First-principles data

Hf₆RuTe₂ in P6̄2m, no. 189; r²SCAN; real part of the dielectric constant at a wavelength of 633 nm 0.45; imaginary dielectric function ε2(633 nm) 21
Ti₂RhPt in P4/mmm, no. 123; r²SCAN; real part of the dielectric constant at a wavelength of 633 nm -3.7; imaginary dielectric function ε2(633 nm) 24
ZrTe2 in R-3m; r2SCAN+rVV10; real part of the dielectric constant at a wavelength of 633 nm -0.92; imaginary dielectric function ε2(633 nm) 6.1
MgNi₃Si₂ in P6₃/mmc, no. 194; r²SCAN; real part of the dielectric constant at a wavelength of 633 nm -5.0; imaginary dielectric function ε2(633 nm) 14
LiSc₂MgHg₄ in R3̄m, no. 166; r²SCAN; real part of the dielectric constant at a wavelength of 633 nm -1.4; imaginary dielectric function ε2(633 nm) 12
ScWB₄ in Immm, no. 71; r²SCAN; real part of the dielectric constant at a wavelength of 633 nm 3.1; imaginary dielectric function ε2(633 nm) 17
Cu₂MnSb in P4/mmm, no. 123; r²SCAN; real part of the dielectric constant at a wavelength of 633 nm 1.4; imaginary dielectric function ε2(633 nm) 23
YbPo in Fm3̄m, no. 225; r2SCAN+rVV10; real part of the dielectric constant at a wavelength of 633 nm 6.4; imaginary dielectric function ε2(633 nm) 2.5
NbCu₂ in P6/mmm, no. 191; r²SCAN; real part of the dielectric constant at a wavelength of 633 nm -3.7; imaginary dielectric function ε2(633 nm) 41
TaV₅Pt₂ in P4̄m2, no. 115; r²SCAN; real part of the dielectric constant at a wavelength of 633 nm -7.1; imaginary dielectric function ε2(633 nm) 39
B2 thulium antimonide; r2SCAN+rVV10; real part of the dielectric constant at a wavelength of 633 nm 3.1; imaginary dielectric function ε2(633 nm) 5.3
Ba₃Pd₂Pt₇ in R3̄m, no. 166; r²SCAN; real part of the dielectric constant at a wavelength of 633 nm -0.60; imaginary dielectric function ε2(633 nm) 27
EuZrS3 in Pnma; r²SCAN; real part of the dielectric constant at a wavelength of 633 nm 7.8; imaginary dielectric function ε2(633 nm) 1.8
delafossite CoPdO2 in R-3m; r2SCAN+U; real part of the dielectric constant at a wavelength of 633 nm 6.5; imaginary dielectric function ε2(633 nm) 5.3
BaNi5Ga3 in Cmcm; r²SCAN; real part of the dielectric constant at a wavelength of 633 nm -7.9; imaginary dielectric function ε2(633 nm) 18
ScAg₂Zn₁₀ in Fmmm, no. 69; r²SCAN; real part of the dielectric constant at a wavelength of 633 nm -6.5; imaginary dielectric function ε2(633 nm) 18
Au4Zn in I4/m; r²SCAN; real part of the dielectric constant at a wavelength of 633 nm -14; imaginary dielectric function ε2(633 nm) 3.0
ZrRhAu in I4mm, no. 107; r²SCAN; real part of the dielectric constant at a wavelength of 633 nm 13; imaginary dielectric function ε2(633 nm) 11
Ti₆ZnAl in P4/mmm, no. 123; r²SCAN; real part of the dielectric constant at a wavelength of 633 nm -2.4; imaginary dielectric function ε2(633 nm) 21
CaY₂Se₃ in Immm, no. 71; r²SCAN; real part of the dielectric constant at a wavelength of 633 nm -2.0; imaginary dielectric function ε2(633 nm) 1.5
CaAgGa3 in Cmcm; r²SCAN; real part of the dielectric constant at a wavelength of 633 nm -3.9; imaginary dielectric function ε2(633 nm) 16
MgPd6Sn in P4/mmm; r²SCAN; real part of the dielectric constant at a wavelength of 633 nm -7.7; imaginary dielectric function ε2(633 nm) 25
NbPdAl in Cmcm, no. 63; r²SCAN; real part of the dielectric constant at a wavelength of 633 nm -4.6; imaginary dielectric function ε2(633 nm) 18
CaMg₂In₅ in I4/mmm, no. 139; r²SCAN; real part of the dielectric constant at a wavelength of 633 nm -29; imaginary dielectric function ε2(633 nm) 20